Computed values

Crystal & Case & Theory & Remark & Result \\
\hline
bare Mo(110) surface & reaction [C6H12BO2]* + MoO2Cl2 → Cl* + [C6H12BO2]MoO2Cl* at a full inhibitor layer of pinacolborane (bound by HBpin → BC6H12O2* + ½ H2; 2.6 per nm²), A = 1.54 nm², P = 10 Pa & transition-state theory on r2SCAN+rVV10 & not checked against measurements; from a constrained structure, not a true saddle; the adsorbed precursor is ionized, so this holds only at about one per cell; the top may be a constrained point on the way into the layer; with estimated vibrations & lg(r$_{net}$ / s⁻¹) per site, competing pathways excluded, T = 250 °C -1.8; lg(r$_{net}$ / s⁻¹) per site, competing pathways excluded, T = 400 °C -1.5; lg(r$_{net}$ / s⁻¹) per site, competing pathways excluded, T = 550 °C -1.3 \\
OH- and NH-terminated β-Si$_{3}$N$_{4}$(0001) (6.0 OH/nm², 6.0 NH/nm²) & reaction O-H* + Ru(EtCp)(dmpd) → O-Ru(dmpd)* + EtCpH (Ru(EtCp)(dmpd) = (2,4-dimethylpentadienyl)(ethylcyclopentadienyl)ruthenium), A = 1.50 nm², P = 10 Pa & transition-state theory on ωB97M-V//r2SCAN+rVV10 & r2SCAN+rVV10 missed its lab check on sticking probabilities; the slab has a lower form & log10(k/s⁻¹) from the adsorbed state at 250 °C -6.3 \\
bare (100) face of TiN & Mo(CO)6 adsorbed on a full inhibitor layer of ethanol (bound by EtOH → C2H5O* + ½ H2; 6.7 per nm²), less one molecule per cell,, A = 1.78 nm², P = 10 Pa & transition-state theory on rev-vdW-DF2//r2SCAN+rVV10 & not checked against measurements; with estimated vibrations & log10 of the equilibrium fractional coverage by the intact molecule at 250 °C, ignoring reactions -9.1 \\
bare W(110) surface & reaction [C2H6N]* + AlMe3 → Me* + [C2H6N]AlMe2 (AlMe3 = trimethylaluminium) at a full inhibitor layer of bis(dimethylamino)dimethylsilane (bound by SiMe2(NMe2)2 → SiC4H12N* + C2H6N*; 1.3 per nm²), lateral cell area: 1.48 nm² & rev-vdW-DF2//r2SCAN+rVV10 & not checked against measurements; from a constrained structure, not a true saddle; the top may be a constrained point on the way into the layer & transition-state energy relative to the separated reactants 0.01 eV \\
amorphous HfO$_{2}$ film surface with an areal OH density of 6.7/nm² & reaction O-H* + Y(MeCp)3 → O-Y(MeCp)2* + MeCpH (Y(MeCp)3 = tris(methylcyclopentadienyl)yttrium) at a full inhibitor layer of aniline (bound by aniline + OH* → C6H6N* + H2O; 4.2 per nm²), less one molecule per cell,, A = 1.19 nm², P = 10 Pa & transition-state theory on optB88-vdW//r2SCAN+rVV10 & not checked against measurements; a surface atom is drawn up, over an unknown barrier; an unconfirmed saddle; one patch of a glass that a learned potential made; with estimated vibrations & log10(k/s⁻¹) from the adsorbed state at 250 °C -9.2 \\
bare Rh(111) vs. a-SiO$_{2}$ (4.1 OH/nm²) & initial uptake of tricarbonyl(trimethylenemethane)ruthenium with no inhibitor, precursor pressure at the surface 10 Pa & transition-state theory on rev-vdW-DF2//r2SCAN+rVV10 (no better than guessing on published processes) & this method missed its lab check on sticking probabilities; first steps on ideal surfaces, not a film's selectivity; one patch of a glass that a learned potential made; the reference surface relaxed to a lower form; the slab has a lower form; this approach missed its lab check on selectivity; uptake on Rh(111) may be too high & log10 of the relative uptake rate on Rh(111) versus SiO$_{2}$ at 150 °C 8.7 \\
bare NiSi(010), in the setting Pnma, whose b is the shortest axis & reaction C4H9S* → C4H9* + S* at a full inhibitor layer of butanethiol (bound by BuSH → C4H9S* + H*; 4.4 per nm²), 1.13 nm² cell & r2SCAN+rVV10 & this method missed its lab check on layers' densities and losses; the products may lie far above their lowest places; the slab has a lower form & ΔE$_{rxn}$ to the adsorbed products 0.13 eV \\
bare Ru(0001) surface & reaction [C4H9S]* + TiBr4 → Br* + [C4H9S]TiBr3 at a full inhibitor layer of butanethiol (bound by BuSH → C4H9S* + ½ H2; 5.7 per nm²), lateral cell area: 1.57 nm² & r2SCAN+rVV10 & not checked against measurements; from a constrained structure, not a true saddle; the top may be a constrained point on the way into the layer & transition-state energy relative to the separated reactants 1.98 eV \\